crystal & symmetry & case & theory & result & expt. \\
\hline
YSc2InN4 & P2/m & - & WC & hole mass (harmonic mean over directions) 0.401 m_e & - \\
24R-silicon carbide & R3m & +3.6% shear strain between [0001] and [1-100] & DFT (LDA) & hole mass (harmonic mean over directions) 0.605 m_e; energy relative to the unstrained cell 6.773 meV/atom; shear stress 5.877 GPa & unstrained SiC (6H, P63mc): hole mass = 1 m_e (single overall value) \\